Computed values

BaMg3Se4 [Pm-3m] by PET-OMAD-S (machine-learned potential) => G<sub>H</sub> 30.00 GPa, Young's modulus (Voigt–Reuss–Hill average) 75.63 GPa, maximum phonon frequency at Γ (simulation cell) 236.6 1/cm, Hill-averaged Poisson ratio 0.260, polycrystalline longitudinal elastic wave velocity v<sub>l</sub> 4.644 km/s, aggregate shear-wave velocity V<sub>S</sub> 2.643 km/s
SnNi<sub>2</sub>Zr [P6<sub>3</sub>/mmc] by MACE-MPA-0 (machine-learned potential) => G<sub>H</sub> 77.05 GPa, Young's modulus (Voigt–Reuss–Hill average) 199.5 GPa, C<sub>11</sub> 278.2 GPa, C<sub>12</sub> 135.5 GPa, C<sub>13</sub> 87.75 GPa, C<sub>33</sub> 281.7 GPa
CdRuBaH<sub>6</sub> [Cm] by PET-OMAD-S+D3(BJ) (machine-learned potential) => G<sub>H</sub> 25.12 GPa, Young's modulus (Voigt–Reuss–Hill average) 65.99 GPa, Hill-averaged Poisson ratio 0.314, polycrystalline longitudinal elastic wave velocity v<sub>l</sub> 3.968 km/s, aggregate shear-wave velocity V<sub>S</sub> 2.067 km/s, Debye temperature from elastic constants 307.8 K
ordered ZnS<sub>0.2</sub>Te<sub>0.8</sub> [I-4m2] by Stillinger-Weber (force field) => G<sub>H</sub> 24.84 GPa, Young's modulus (Voigt–Reuss–Hill average) 66.09 GPa, C<sub>11</sub> 105.9 GPa, C<sub>12</sub> 43.74 GPa, C<sub>13</sub> 50.49 GPa, C<sub>33</sub> 84.39 GPa
Ba<sub>5</sub>Sb<sub>2</sub>OS [P4/mmm] by MACE-MPA-0 (machine-learned potential) => G<sub>H</sub> 19.07 GPa, Young's modulus (Voigt–Reuss–Hill average) 47.85 GPa, C<sub>11</sub> 62.83 GPa, C<sub>12</sub> 16.58 GPa, C<sub>13</sub> 17.81 GPa, C<sub>33</sub> 62.37 GPa
CuInSn [F-43m] by PET-OMAD-S (machine-learned potential) => G<sub>H</sub> 18.57 GPa, Young's modulus (Voigt–Reuss–Hill average) 50.86 GPa, C<sub>11</sub> 98.49 GPa, C<sub>12</sub> 48.37 GPa, C<sub>44</sub> 15.16 GPa, Hill-averaged Poisson ratio 0.370
Pb<sub>5</sub>Mg<sub>2</sub>S<sub>4</sub>Se<sub>3</sub> [R3m] by PET-OMat-S (machine-learned potential) => G<sub>H</sub> 25.09 GPa, Young's modulus (Voigt–Reuss–Hill average) 64.68 GPa, C<sub>11</sub> 76.83 GPa, C<sub>12</sub> 33.38 GPa, C<sub>13</sub> 39.51 GPa, C<sub>33</sub> 82.32 GPa
TiAl<sub>2</sub>BaO<sub>6</sub> [R-3] by PBEsol => G<sub>H</sub> 55.92 GPa, Young's modulus (Voigt–Reuss–Hill average) 144.8 GPa, C<sub>11</sub> 278.9 GPa, C<sub>12</sub> 80.31 GPa, C<sub>13</sub> 39.06 GPa
ordered NaAlSe<sub>1.5</sub>S<sub>0.5</sub> [P1] by PET-OMat-S (machine-learned potential) => G<sub>H</sub> 10.09 GPa, Young's modulus (Voigt–Reuss–Hill average) 24.60 GPa, maximum phonon frequency at Γ (simulation cell) 452.7 1/cm, energy relative to the composition-weighted average of NaAlSe<sub>2</sub> and NaAlS<sub>2</sub> in their C2/c forms 1.863 meV atom⁻¹, Hill-averaged Poisson ratio 0.219, polycrystalline longitudinal elastic wave velocity v<sub>l</sub> 3.079 km/s
ZnHgCdBeS<sub>4</sub> [Pm] by PET-MAD-S 1.6 (machine-learned potential) => G<sub>H</sub> 26.64 GPa, Young's modulus (Voigt–Reuss–Hill average) 70.91 GPa, Hill-averaged Poisson ratio 0.331, polycrystalline longitudinal elastic wave velocity v<sub>l</sub> 4.532 km/s, aggregate shear-wave velocity V<sub>S</sub> 2.279 km/s, Debye temperature from elastic constants 276.4 K
PbSnBeMgP<sub>2</sub>As<sub>2</sub> [P1] by PBEsol => G<sub>H</sub> 29.44 GPa, Young's modulus (Voigt–Reuss–Hill average) 75.82 GPa, maximum phonon frequency at Γ (simulation cell) 558.2 1/cm, energy relative to the composition-weighted average of MgBeSn<sub>2</sub>P<sub>2</sub>As<sub>2</sub> and MgBePb<sub>2</sub>P<sub>2</sub>As<sub>2</sub> in their P1 forms -4.880 meV atom⁻¹, Hill-averaged Poisson ratio 0.288, polycrystalline longitudinal elastic wave velocity v<sub>l</sub> 4.457 km/s
LaSi2TaO8 [I-4m2] by PBEsol => G<sub>H</sub> 71.48 GPa, Young's modulus (Voigt–Reuss–Hill average) 191.0 GPa, C<sub>11</sub> 356.2 GPa, C<sub>12</sub> 52.26 GPa, C<sub>13</sub> 128.3 GPa
Ba<sub>4</sub>PCl<sub>5</sub> [Immm] by MACE-MPA-0 (machine-learned potential) => G<sub>H</sub> 12.10 GPa, Young's modulus (Voigt–Reuss–Hill average) 31.33 GPa, Hill-averaged Poisson ratio 0.295, polycrystalline longitudinal elastic wave velocity v<sub>l</sub> 3.475 km/s, aggregate shear-wave velocity V<sub>S</sub> 1.875 km/s, Debye temperature from elastic constants 187.8 K
TiHfSi [I4/mmm] by PET-MAD-S 1.6 (machine-learned potential) => G<sub>H</sub> 61.12 GPa, Young's modulus (Voigt–Reuss–Hill average) 156.9 GPa, C<sub>11</sub> 161.2 GPa, C<sub>12</sub> 113.8 GPa, C<sub>13</sub> 77.17 GPa, C<sub>33</sub> 230.0 GPa
Te<sub>4</sub>AsP<sub>3</sub>Se<sub>2</sub> [Cm] by PET-OMAD-S+D3(BJ) (machine-learned potential) => G<sub>H</sub> 26.18 GPa, Young's modulus (Voigt–Reuss–Hill average) 67.72 GPa, maximum phonon frequency at Γ (simulation cell) 309.0 1/cm, Hill-averaged Poisson ratio 0.293
In3VNi2Se6 [P-62m] by MACE-MPA-0 (machine-learned potential) => G<sub>H</sub> 12.48 GPa, Young's modulus (Voigt–Reuss–Hill average) 34.12 GPa, maximum phonon frequency at Γ (simulation cell) 256.8 1/cm, Hill-averaged Poisson ratio 0.367, polycrystalline longitudinal elastic wave velocity v<sub>l</sub> 3.111 km/s, aggregate shear-wave velocity V<sub>S</sub> 1.427 km/s
MoZrSi<sub>2</sub> [Pmc2<sub>1</sub>] by PET-OMat-S (machine-learned potential) => G<sub>H</sub> 80.48 GPa, Young's modulus (Voigt–Reuss–Hill average) 207.6 GPa, maximum phonon frequency at Γ (simulation cell) 424.7 1/cm, Hill-averaged Poisson ratio 0.290, polycrystalline longitudinal elastic wave velocity v<sub>l</sub> 6.534 km/s, aggregate shear-wave velocity V<sub>S</sub> 3.554 km/s
As2ZrO5 [Cmc21] by SevenNet-0 (machine-learned potential) => G<sub>H</sub> 13.93 GPa, Young's modulus (Voigt–Reuss–Hill average) 35.74 GPa, Hill-averaged Poisson ratio 0.283, polycrystalline longitudinal elastic wave velocity v<sub>l</sub> 3.309 km/s, aggregate shear-wave velocity V<sub>S</sub> 1.821 km/s, Debye temperature from elastic constants 240.5 K
Ca3W2O9 [R-3m] by PET-MAD-S 1.6+D3(BJ) (machine-learned potential) => G<sub>H</sub> 57.39 GPa, Young's modulus (Voigt–Reuss–Hill average) 150.9 GPa, C<sub>11</sub> 262.2 GPa, C<sub>12</sub> 91.22 GPa, C<sub>13</sub> 77.04 GPa, C<sub>33</sub> 217.0 GPa
Cd6S2TeSe3 [Cm] by PBEsol => G<sub>H</sub> 15.66 GPa, Young's modulus (Voigt–Reuss–Hill average) 42.69 GPa, maximum phonon frequency at Γ (simulation cell) 268.5 1/cm, energy relative to the composition-weighted average of Cd<sub>3</sub>STe<sub>2</sub> and Cd<sub>3</sub>SSe<sub>2</sub> in their P3m1 forms 5.335 meV atom⁻¹, Hill-averaged Poisson ratio 0.363, polycrystalline longitudinal elastic wave velocity v<sub>l</sub> 3.650 km/s
SnPb<sub>4</sub>STe<sub>4</sub> [R-3m] by PBEsol => G<sub>H</sub> 28.49 GPa, Young's modulus (Voigt–Reuss–Hill average) 71.31 GPa, C<sub>11</sub> 84.32 GPa, C<sub>12</sub> 22.85 GPa, C<sub>13</sub> 36.92 GPa
ordered In<sub>0.75</sub>Ga<sub>0.25</sub>P<sub>0.5</sub>Sb<sub>0.5</sub> [R3m] by SevenNet-0 (machine-learned potential) => G<sub>H</sub> 15.96 GPa, Young's modulus (Voigt–Reuss–Hill average) 42.51 GPa, C<sub>11</sub> 63.64 GPa, C<sub>12</sub> 30.77 GPa, C<sub>13</sub> 29.72 GPa, C<sub>33</sub> 72.01 GPa
Zr3CuZn2 [P4/mmm] by MACE-MPA-0 (machine-learned potential) => G<sub>H</sub> 39.71 GPa, Young's modulus (Voigt–Reuss–Hill average) 105.5 GPa, C<sub>11</sub> 127.0 GPa, C<sub>12</sub> 90.99 GPa, C<sub>13</sub> 90.81 GPa, C<sub>33</sub> 125.2 GPa
ordered Cd<sub>0.25</sub>Zn<sub>0.75</sub>O [R-3m] by MACE-MPA-0+D3(BJ) (machine-learned potential) => G<sub>H</sub> 60.20 GPa, Young's modulus (Voigt–Reuss–Hill average) 161.8 GPa, C<sub>11</sub> 251.0 GPa, C<sub>12</sub> 134.8 GPa, C<sub>13</sub> 127.2 GPa, C<sub>33</sub> 278.6 GPa